RPBE ΔSCF on r2SCAN+rVV10 geometries gives an I atom (bonded to Hf, and to Cu of the surface; one of 2 alike) of intact adsorbed HfI4 on clean (111) surface of copper (surface coverage 1.14 nm⁻²) (remark: its lab check passed, but had no case like this) an I 3d5/2 BE (vs. EF, one-point calibration to experiment) of 619.72 eV.
scalar-relativistic Hartree-Fock gives a free pair of neutral scandium and tungsten atoms (lowest-energy state found, with respect to the isolated atoms) (remark: not checked against measurements) an interatomic potential energy U(r) at r = 0.3 Å of 8782.9 eV, an interatomic potential energy U(r) at r = 0.35 Å of 5862.4 eV, an interatomic potential energy U(r) at r = 0.4 Å of 4014.5 eV, an interatomic potential energy U(r) at r = 0.45 Å of 2804.6 eV, an interatomic potential energy U(r) at r = 0.5 Å of 2010.3 eV and an interatomic potential energy U(r) at r = 0.6 Å of 1105.7 eV.
DLPNO-CCSD(T)/CBS//B3LYP-D4 plus ωB97M-V/SMD solvation predicts that water-induced Si–O bond scission in aqueous Si(OSiH3)(OH)2-OSiH3 (a molecular model of SiO2) (extra explicit H2O: 3, medium: pure water, path: associative, not the lowest found) (remark: this method missed its lab check) has a ΔG‡ at 25 °C (maximum rise in G from the reactants or any prior minimum) of 107.1 kJ mol⁻¹.
B2GP-PLYP-D3(BJ)//ωB97X-D3(BJ) predicts that the gas-phase dissociative ionization e⁻ + TiCp2Cl → TiCp2⁺ + Cl + 2 e⁻ (remark: not checked against measurements) has a thermochemical reaction threshold ΔE(0 K) of 10.09 eV.
r2SCAN + Boltzmann transport with a constant mean free path predicts that HfNi3 (R-3m) (cell and coordinates from the r²SCAN meta-GGA) (remark: not checked against measurements) has a transverse Lorentz-force magnetoresistance Δρ/ρ (mean over three axes, B × MFP = 100 T nm) of 1.1 %, a transverse Lorentz-force magnetoresistance Δρ/ρ (mean over three axes, B × MFP = 1000 T nm) of 40 %, a longitudinal Lorentz-force magnetoresistance Δρ/ρ0 (three-axis mean, B × mean free path = 100 T nm) of 0.49 % and a longitudinal Lorentz-force magnetoresistance Δρ/ρ0 (three-axis mean, B × mean free path = 1000 T nm) of 12 %.
B3LYP-D4/C-PCM gives the first transition state in the aqueous cleavage of the Si-C bond of SiF3-CH3 (a cluster model of a low-k organosilicate) by water (2 further explicit waters, in pure water, associative path; at this point: Si-O forms) a Si(central)–C(leaving) bond length of 1.821 Å, an imaginary frequency (absolute value) of 82 cm⁻¹, a bond-forming Si–O distance of 2.848 Å and a ∠(incoming group···central atom–leaving group) of 80 °.
rev-vdW-DF2 gives CO2 adsorbed on Ru/Si-terminated CsCl-type RuSi(110) (remark: this method missed its lab check) an energy of adsorption (negative = exothermic) of -0.16 eV and an E_form (ref. H2O(g), CH4(g), H2(g)) of 1.82 eV.
r2SCAN+rVV10 gives a surface Si atom (bonded to 3 N; level with the adsorbate-free surface's top heavy atom) beside adsorbed atomic O on bare (0001) β-Si3N4 (surface coverage 0.67 nm⁻²) (remark: the surface is metastable, as it has a lower form; a bond of the surface opens) a shortest Si–N bond of 1.59 Å and a largest bonded Si–N distance of 1.75 Å.
HSE06 predicts that Te on O's site in α-quartz SiO2 (P3221) (net spin 1 μB at charge +3 and 2 μB at charge +2) (remark: it has rearranged away from the named sites; an unsure charge correction) has a configuration coordinate displacement ΔQ for the +3/+2 transition of 7.97 amu^½ Å and a maximum displacement of any atom between the q = +3 and q = +2 geometries of 0.57 Å.
scalar-relativistic MP2 predicts that a free pair of neutral lithium and mercury atoms (collision: head-on, energy: CM frame, electronic state: lowest found) (remark: not checked against measurements) has a turning-point distance for a collision energy of 1 eV of 2.039 Å, a turning-point distance for a collision energy of 3 eV of 1.733 Å, a turning-point distance for a collision energy of 10 eV of 1.373 Å, a turning-point distance for a collision energy of 30 eV of 1.073 Å, a turning-point distance for a collision energy of 100 eV of 0.785 Å and a turning-point distance for a collision energy of 300 eV of 0.555 Å.
ωB97X-D3(BJ) predicts that gaseous MoCl(CO)3 (name: tricarbonylchloromolybdenum) has a min. Hirshfeld spin on one CO ligand of 0.01 and a maximum Hirshfeld spin population on a single CO ligand of 0.14.
r2SCAN with half a core hole predicts that an O atom (neighbours Ga at 1.87 Å (which has 4 O), In at 2.11 Å (4 O), In at 2.15 Å (5 O); 2.5 Å from the defect) at an O vacancy (charge 0; the missing O was bonded to 3 In; nearest metals In at 1.8 Å, In at 2.3 Å, In at 2.3 Å, In at 3.1 Å and In at 3.6 Å) in amorphous InGaZnO_x (In/Ga/Zn molar ratio 10/1/1) (remark: such values missed their lab check; a learned potential made the glass; it may ionize in a larger cell) has an O K-edge absorption onset shift relative to the same atom without the defect of -0.75 eV and a centre-of-gravity shift of the O K-edge absorption spectrum with respect to the same atom in the defect-free cell of -0.20 eV.
harmonic transition-state theory on rev-vdW-DF2 predicts that the reaction Mo(N(CH3)2)2* + O* → Mo(CH3NCH2)(N(CH3)2)* + OH* on Mo(321) (remark: this method missed its lab check on barriers) has a log10 k_fwd (s⁻¹ per site, unit coverages) at 200 °C of 1.5, a log10 k_fwd (s⁻¹ per site, unit coverages) at 300 °C of 3.4, a log10 k_fwd (s⁻¹ per site, unit coverages) at 400 °C of 4.8 and a base-10 logarithm of the per-site reverse rate constant in s⁻¹ at 300 °C and unit coverages of 2.5.
ωB97M-V//ωB97X-D3(BJ) gives the gas-phase ion-pair formation e⁻ + MoF2Cl2 → MoF2Cl⁺ + Cl⁻ + e⁻ (remark: not checked against measurements) a thermochemical reaction threshold ΔE(0 K) of 8.97 eV.
LC-ωPBE-D3(BJ)/SMD//B3LYP-D4 with no outer waters gives the aqueous conversion of [Sr(NO3)(H2O)8]⁺ (capped square antiprismatic, singlet, ligand bound by 1 O) to [Sr(NO3)(H2O)7]⁺ (tricapped trigonal prismatic, singlet, ligand bound by 2 O) (balanced by liquid water; ligand, in any protonation state: nitrate) (remark: not checked against measurements) a ΔG° at 25 °C of -20.1 kJ mol⁻¹.
LDA predicts that wurtzite ZnO alloyed with Mg at 16.7% of the cation sites (film orientation (0001), +2% biaxial strain, single quasi-random Zn40Mg8O48 supercell, mono-domain) (remark: the same calculation in r2SCAN+rVV10 missed its lab check) has an effective d33 of a film clamped by its substrate, along the film normal of 9.70 pm/V.
LDA gives rutile TiO2 ((001) film clamped to the lattice of IrO2, space group P42/mnm, the ideal rutile cell's axes a ≤ b, single domain at 0 K and fixed strain) (remark: the same calculation in r2SCAN+rVV10 missed its lab check; undoped rutile TiO2 comes out much too soft) an average total (electronic + ionic) dielectric constant of 165, a static relative permittivity along the film normal of 208, a static dielectric tensor component εaa of 143, a b-axis static dielectric constant of 143 and an εc(0) of 208.
r2SCAN+rVV10 gives a Cl atom (bonded to Si of the surface) of reacted TaCl5 (split into Cl4Ta (on Si) and Cl (on Si)) on bare Si(100), with buckled dimers (p(2×2)) (coverage 0.85 per nm²) (remark: other products may be lower) a distance from adsorbate Cl to the bonded surface Si atom of 2.08 Å and a vertical distance above the highest heavy atom of the adsorbate-free surface of 1.5 Å.
G0W0 from r2SCAN + r2SCAN relaxation energies gives a phosphorus-for-copper substitution (P_Cu) in Cu2O (Pn-3m) (remark: spin-orbit coupling matters here, and is left out; a doubtful quasiparticle; not converged with the cell's size; not checked against measurements) an ε(2+/1+) − Ev of -0.18 eV.
PBEsol on r2SCAN geometries predicts that slip by 1/3[1-100] on (0001) in Ru (P63/mmc) (under 3% tensile strain along the plane's normal, counting the work against that constant stress) (remark: not checked against measurements) has a γus (normal relaxation only) of 831 mJ/m² and a GSFE at full slip (normal relaxation only) of 517 mJ/m².
ωB97M-V/SMD//B3LYP-D4 with no outer waters predicts that the aqueous conversion of [Mn(C2H4NO2)(H2O)4]⁺ (octahedral, sextet, ligand bound by 1 amine N and 1 carboxyl O) to [Mn(C2H4NO2)(H2O)3]⁺ (trigonal bipyramidal, sextet, ligand bound by 1 amine N and 1 carboxyl O) (balanced by liquid water; ligand, in any protonation state: glycinate) (remark: not checked against measurements) has a ΔG° at 25 °C of 12.6 kJ mol⁻¹.
r2SCAN-D4//ωB97X-D3(BJ) predicts that gaseous Rh(HCOO)Cl2 has a ΔEST (singlet minus triplet) of 44.0 kJ mol⁻¹.
r2SCAN predicts that a boron-for-oxygen substitution (B_O) in hexagonal La2O3 (Wyckoff 1a site, coordinated by 6 La and 6 O, mean neighbour distance 2.94 Å) (remark: the spin is unsure) has an on-site magnetic moment of B in the +1 charge state, integrated over the PAW sphere of 0.48 μB, an on-site magnetic moment of B in the 0 charge state, integrated over the PAW sphere of 0.90 μB, an on-site magnetic moment of B in the -1 charge state, integrated over the PAW sphere of 0.56 μB and an on-site magnetic moment of B in the -2 charge state, integrated over the PAW sphere of 0.27 μB.
HSE06 predicts that B on C's site in C (Fd-3m) (in its lowest form at each charge) has a change in defect formation energy at -1.5% volumetric strain under hydrostatic deformation, charge state -1, Fermi level at the VBM of 79 meV, a change in defect formation energy at +1.5% volumetric strain under hydrostatic deformation, charge state -1, Fermi level at the VBM of -80 meV, a strain-induced shift in formation energy under -2% in-plane biaxial strain on (001), q = -1, EF = E_VBM of 40 meV, a strain-induced shift in formation energy under +2% in-plane biaxial strain on (001), q = -1, EF = E_VBM of -440 meV, a change in defect formation energy at -1% strain under uniaxial stress along [110], charge state -1, Fermi level at the VBM of -6 meV and a change in defect formation energy at +1% strain under uniaxial stress along [110], charge state -1, Fermi level at the VBM of -109 meV.